## amorphous multicomponent oxide with In, Ga and Zn cations in a mole ratio of 10:1:1, In atom (bonded to 5 O; 3.25 Å from the defect) at an O vacancy holding one H (charge -1; as H on metal; the missing O was bonded to 3 In and 1 Zn; nearest metals In at 2.1 Å, In at 2.1 Å, Zn at 2.2 Å, In at 2.6 Å and Zn at 3.7 Å)
HSE06 on r²SCAN geometries results
remark: such values missed their lab check, which had only other elements; a learned potential made the glass; it may ionize in a larger cell; metals trap two of the electrons, and in HSE06 such forms are almost never as stable as charge +1; the sign means little, as η is near 1
C_Q(¹¹⁵In): 198 MHz

## zincite (ZnO), hydrogen in an interstitial position paired with nitrogen at the oxygen position, spin state with total moment 1 μB for defect charge +3 and 0 μB for defect charge +2
r²SCAN results
remark: one charge is never the lowest (negative U); the pair isn't bound at some charges; one charge would lose its carrier to a band; this method missed its lab check
trap level Et − Ev (3+/2+): -0.50 eV
trap depth Ec − Et (3+/2+): 1.76 eV

## (0001) surface of β-Si₃N₄ bearing 6.0 NH₂ and 6.0 NH per square nanometer, band of the scissor of NH2 bonded to Hf (mixed with the scissor of NH2 bonded to Hf and Si; scissor of NH2 bonded to Si; 2 modes per cell) at the reacting site before the step N-HfCl(NH2)2* + NH3 → N-Hf(NH2)3* + HCl (earlier: HfCl4 binds at N-H and loses Cl as HCl, then NH3 replaces the grafted group's Cl with NH2, releasing HCl (twice)), 1.5 nm² surface cell
GGA-PBEsol results
remark: not checked against measurements
out-of-plane IR intensity per cell: 28 km/mol

## bare Ir(111), Mo atom (in Cl2MoO; bonded to O and 2 Cl, and to 2 Ir of the surface) of the adsorbed product of the step MoO2Cl2 → MoOCl2* + O*, coverage 0.98 per nm²
PBEsol ΔSCF on r²SCAN+rVV10 geometries results
remark: not checked against measurements; the product may have lower forms; less sure for a transition metal in a compound
work-function-corrected Mo 3d5/2 BE shift (adsorbate-free surface Φ added) relative to Mo coordinated by 2 O and 2 Cl in gas-phase MoO₂Cl₂: -4.31 eV

## amorphous indium gallium oxide with an atomic In:Ga ratio of 1:2, O atom (bonded to 2 In and 2 Ga; 3.51 Å from the defect) at interstitial H (charge -1; as a hydroxyl; nearest metals Ga at 2.5 Å, Ga at 2.6 Å, In at 2.9 Å, In at 3.1 Å and Ga at 3.3 Å)
LAK on r²SCAN geometries results
remark: such values missed their lab check; a learned potential made the glass; it may ionize in a larger cell; metals trap two of the electrons, and in HSE06 such forms are almost never as stable as charge +1
C_Q(¹⁷O): -1.94 MHz

## bare NiAl(110), Cl atom (bonded to W) of intact adsorbed WOCl4, coverage 1.08 per nm²
PBEsol ΔSCF on r²SCAN+rVV10 geometries results
remark: not checked against measurements; partly dissociated, with a bond stretched by over 18%; a charge-transfer final state, so the main line may lie higher
BE(Cl 2p3/2) + Φ(adsorbate-free surface) − BE(Cl 2p3/2, Cl bonded to W in WOCl₄ gas): -3.26 eV

## diffusion of the N vacancy along the Σ3 (112)[1-10] symmetric tilt grain boundary in rock-salt TiN
RPBE results
remark: not checked against measurements
activation energy for migration along [1-10]: 2.05 eV
activation energy for migration along [11-1]: 3.39 eV
excess migration barrier over bulk for the easiest direction: -1.28 eV
migration barrier in the easiest direction minus the bulk's, plus the segregation energy: -1.63 eV

## Ru [Fm-3m], under a constant hydrostatic tension of 2 GPa, in tension along [100], other stresses relaxed, stress and strain counted from the hydrostatic state
r²SCAN results
spacing of the Ru-Ru neighbours stretched most by the load at 0% strain in tension: 2.682 Å
spacing of the Ru-Ru neighbours stretched most by the load at 1% strain in tension: 2.691 Å
spacing of the Ru-Ru neighbours stretched most by the load at 2.5% strain in tension: 2.705 Å
spacing of the Ru-Ru neighbours stretched most by the load at 5% strain in tension: 2.731 Å

## CuAl2 [I4/mcm], randomly placed Mo atoms on Al sites, 6.2 per 100 lattice sites, or 9% of the Al sites, atoms at rest, averaged over directions
PBEsol + Kubo-Greenwood results
ρ_res: 90.5 μΩ·cm
concentration-normalised residual resistivity of the defects: 15 μΩ cm per % of sites

## O-site F dopant in low-density a-InGaZnO₄ (4.75 g/cc), mean of the values at the individual sites
HISS results
remark: a learned potential made the glass; not checked against measurements; a lower hop is often missed; one hop doesn't show how mobile it is
lowest single-jump migration energy of F (charge +1): 1.76 eV

## Ge(110), with one H on each top Ge atom, etch step (*Ge)(*GeH)2GeF + HCl(g) → (*GeH)2GeClF + *GeH (HCl breaking the Ge-Ge back bond), 1.36 nm² cell
HSE06-D3(BJ)//r²SCAN+rVV10 results
remark: r2SCAN+rVV10 missed its lab check on barriers
forward barrier from the adsorbed state: 1.89 eV
transition-state energy relative to the separated reactants: 1.55 eV
energy barrier for the reverse reaction: 1.74 eV

## H-modified W(110) (10.6 H nm⁻² added to the bare surface), recoil ejection of H from the surface, individual trajectory of hydrogen recoiling perpendicularly outward from the very top of the slab, initial kinetic energy 3.454 eV, 3 H–W bonds to the surface, 0 K, 0.85 nm² cell
r²SCAN molecular dynamics results
hydrogen height increase Δh at 2.15 fs: 0.54 Å
hydrogen height increase Δh at 4.65 fs: 1.06 Å
hydrogen height increase Δh at 7.95 fs: 1.58 Å
hydrogen height increase Δh at 12.65 fs: 2.06 Å
hydrogen height increase Δh at 18.82 fs: 2.51 Å

## amorphous In-Ga-Zn oxide (In:Ga:Zn = 2:1:3), O atom (neighbours Zn at 1.95 Å (which has 5 O), In at 2.08 Å (5 O), In at 2.10 Å (5 O); 2.4 Å from the defect) at interstitial H (charge -1; as H on metal; nearest metals In at 1.9 Å, In at 2.5 Å, In at 2.5 Å, Zn at 2.5 Å and Ga at 2.7 Å)
HSE06 ΔSCF on r²SCAN geometries results
remark: not checked against measurements; a learned potential made the glass; usually not the lowest form at this charge; without the cell's charged background, about 0.2 eV higher per unit of positive charge
O 1s core-level binding energy shift relative to the O average in the defect-free film: -0.71 eV

## amorphous indium zinc oxide with an atomic In:Zn ratio of 2:1, O atom (bonded to 3 In and 1 Zn; to 2 In and 1 Zn without the defect; 3.60 Å from the defect) at interstitial H (charge -1; as a hydroxyl; nearest metals Zn at 2.3 Å, In at 2.5 Å, In at 2.7 Å, In at 2.8 Å and In at 2.9 Å)
HSE06 on r²SCAN geometries results
remark: such values missed their lab check; a learned potential made the glass; it may ionize in a larger cell; metals trap two of the electrons, and in HSE06 such forms are almost never as stable as charge +1
C_Q(¹⁷O): -3.23 MHz

## monoclinic ZrO2 [P21/c], C on O's site next to Hf on Zr's site, charge +3, spin 1/2, on the O site with 3 Zr at a mean 2.09 Å, about C1 symmetry, nucleus: O with 4 Zr at 2.10 to 2.32 Å, 4.22 Å from the atom with the most spin
r²SCAN on HSE06 geometries results
remark: in a test radical the isotropic part was over 25% off the all-electron value
isotropic ¹⁷O HFCC: -7.93 MHz
¹⁷O anisotropic HFCC A_aniso (A∥ = A_iso + 2A_aniso): -2.36 MHz

## amorphous gallium zinc oxide with an atomic Ga:Zn ratio of 1:5, defect-free, melt-quenched sample 4
r²SCAN ΔSCF results
remark: such values missed their lab check; a learned potential made the glass
shift of the average ΔBE (O 1s − Ga 2p) from its value in crystalline β-Ga₂O₃: -0.17 eV
change in the mean O 1s − Zn 2p binding energy difference relative to crystalline ZnO: -0.28 eV

## crystalline InF₃ [R-3c], etch reaction InF3(s) + 3 Htfac(g) → In(tfac)3(g) + 3 HF(g) (tfac = trifluoroacetylacetonate)
ωB97M-V//r²SCAN+rVV10 results
remark: only r2SCAN+rVV10 has a lab check's verdict
ΔE_rxn per atom removed (overall reaction): 1.55 eV

## polar orthorhombic (Pca21) ZrO2 with N on 1.56% of the anion sites and H on 1.56% of the anion sites, stress-free, Zr32O62NH cell
r²SCAN results
remark: not checked against measurements
calculated band gap (counting any defect levels): 4.00 eV

## gaseous CoCp(CO)(CNMe), name: carbonyl(cyclopentadienyl)(methyl isocyanide)cobalt
B2GP-PLYP-D3(BJ)//ωB97X-D3(BJ) results
remark: not checked against measurements; the double hybrid and the other functionals disagree
ionization energy (adiabatic): 7.20 eV
adiabatic electron affinity (EA_a): -1.94 eV

## unmodified TiC (100) surface, ordered monolayer of the phosphonic acid C8H19O3P (R-PO(OH)2 → RPO3H* + ½ H2, R = octyl), areal density 4.29 nm⁻², 2-molecule supercell
rev-vdW-DF2 results
total number of gauche linkages in the tails: 0 per cell
mean count of surface attachment bonds: 2 per molecule
average O(molecule)–Ti(surface) bond distance: 2.06 Å

## unpassivated (110) face of rutile-structured SnO₂, ordered monolayer of the phosphonic acid C6H7O3P (R-PO(OH)2 → RPO3H* + H*, R = phenyl, H* on a surface anion), areal density 4.66 nm⁻², 2-molecule supercell
rev-vdW-DF2 results
remark: this kind of calculation missed its lab check; sensitive to the slab's thickness; such changes were mostly too negative; not every molecule is bonded to the surface; protons moved, so the layer isn't quite the equation's product
work function shift ΔΦ on coating (vacuum-level step, excluding band bending): -2.41 eV

## reaction HfH(cyclo[CCHCHCHCH])Cp(NH)* → Hf(cyclo[CCHCHCHCH])Cp(NH)* + H* on Hf/N-terminated HfN(100)
optB88-vdW//rev-vdW-DF2 results
remark: the same calculation in rev-vdW-DF2 missed its lab check
activation energy from the adsorbed reactant: 0.68 eV

## interstitial oxygen close to the interface of SiO₂ with the (1-100) face of 4H-SiC, 0.1 Å inside a-SiO₂ from interface 2, Si coordination number 3 (q = +2) and 2 (q = -2)
HSE results
remark: one site in one model; a metastable level; its rebonding leaves an atom further out short of a bond; its depth differs with its charge; this method missed its lab check
vertical transition level for charge -1 to -2 above the VBM of 4H-SiC: 3.44 eV
relaxation energy after the vertical transition from charge -1 to -2: 0.65 eV
vertical transition level for charge -2 to -1 above the VBM of 4H-SiC: 2.22 eV
relaxation energy after the vertical transition from charge -2 to -1: 0.58 eV
offset ΔQ of the potential energy minima in the configuration coordinate diagram, -1/-2: 1.8 amu^½ Å

## adsorbate-free monoclinic HfO₂(-111), one impact of a neutral 50 eV Ne atom, θ = 0°, aim point 0.1 Å from the topmost Hf atom, impact parameters 1.69 Å to O at the top and 0.10 Å to Hf at 0.9 Å below the top, T = 0 K
r²SCAN molecular dynamics results
remark: the pseudopotentials make the closest collision's repulsion too high; the total energy wasn't well conserved; one trajectory, not a mean
final KE of the retained atoms (t = 527 fs): 5.13 eV
potential-energy increase ΔEp in the final frame, at 527 fs: 5.81 eV
energy lost to the surrounding solid (modeled as damping) by the end of the simulation at 527 fs: 7.94 eV

## solid Mo(C₅H4tBu)2H₂, P-1 phase, molecular solid, 2 formula units in each primitive cell
PBE0-D4//rev-vdW-DF2 results
remark: the same calculation in rev-vdW-DF2 missed its lab check on differences between like compounds
heat of sublimation at 298 K: 98.6 kJ/mol

## (NH₂ + H)/AlN(10-10) at a coverage of one NH₂ on each surface Al and one H on each surface N, reaction N-H* + N-Ti(NH2)3* → (N)2Ti(NH2)2* + NH3 (condensation; following N-H* + TiCl4 → N-TiCl3* + HCl and then N-TiCl3* + NH3 → N-TiCl2(NH2)* + HCl and then N-TiCl2(NH2)* + NH3 → N-TiCl(NH2)2* + HCl and then N-TiCl(NH2)2* + NH3 → N-Ti(NH2)3* + HCl; the grafted Ti is bonded to one NH and one NH2 of the surface), cell area 0.93 nm²
r²SCAN+rVV10 results
TS bond length of the new H-N bond: 1.40 Å
TS bond length of the scissile N-H bond: 1.28 Å
TS bond length of the scissile Ti-N bond: 2.20 Å
lower limit on νi of the TS imaginary mode: 1177 cm-1

## chlorinated α-Al2O3(0001), with 5.1 terminal Cl and 5.1 bridging OH per nm², band of the antisymmetric Al-O stretch of OH bonded to three Al (7 modes per cell), 1.4 nm² surface cell
GGA-PBEsol results
remark: such values missed their lab check in r2SCAN+rVV10
ω_harm (intensity-weighted mean): 629 cm-1

## HfO₂:Sc (12.5 cat%) in the monoclinic P21/c phase with compensating V_O on 3.12% of sites, epitaxially strained to the (111) plane of the polar phase at +2% biaxial strain, in its own lowest-energy orientation, single Hf₂₈Sc₄O₆₂ SQS
LDA results
remark: not checked against measurements
total energy relative to the ferroelectric orthorhombic (Pca2_1) film: 2.6 meV per formula unit

## OH/H-terminated Si(100)-(2×1) (one of each per dimer, all OH on the same side of the dimer row), band of the symmetric Hf-Cl stretch of Cl bonded to Hf (mixed with the motion of the slab's own bonds; one mode per cell) at the reacting site after the step O-H* + O-HfCl3* → (O)2HfCl2* + HCl (earlier: HfCl4 binds at O-H and loses Cl as HCl), 1.2 nm² surface cell
GGA-PBEsol results
remark: the product may have lower forms; less sure, as it couples to atoms that were held
harmonic vibrational wavenumber ν̃: 370 cm-1

## reaction AlH3(N(CH3)3)* → AlH2(N(CH3)3)* + H* on Mo(110) precovered with 3.6 N(CH3)2 per nm², supercell area of 1.12 nm²
RPBE//rev-vdW-DF2 results
remark: the layer rearranges into a higher form than its reference, and a lower one may exist
transition-state energy referenced to the vapor-phase reactant: -0.46 eV
ΔΔE_TS (covered − clean, each vs. gas phase): 2.05 eV

## cyclo[C(CH₃)(O)CHCHCHCH]* → (MeCp)* + O* on the Rh(100) surface
rev-vdW-DF2 results
remark: not checked against measurements
reaction energy relative to isolated adsorbed species, without coadsorbate interactions: -0.72 eV

## wurtzite GaN [P63mc], Ca on Ga's site next to Sc on Ga's site, charge +1, spin 1, about Cs symmetry, nucleus: Ga with 4 N at 1.92 to 1.96 Å, 1.96 Å from the atom with the most spin, mean of 2 alike
r²SCAN on HSE06 geometries results
remark: the isotropic part lacks core polarization; in a test radical the isotropic part was over 25% off the all-electron value
gallium-69 contact hyperfine constant: -45.3 MHz
Ga-69 dipolar hyperfine constant A_dip (A∥ = A_iso + 2A_dip): 1.19 MHz